Compound, Symmetry, Method, Calculated energy band gap [eV]
Ir3Cu, "Pmmm, No. 47", HSE06 hybrid DFT, 0.00
RbBiO2, "C2/c, No. 15", DSH, 4.26
Li5NBr2, Immm, HISS, 3.83
Ag2Cu2BiSb, P-4m2, HSE06 hybrid DFT, 0.00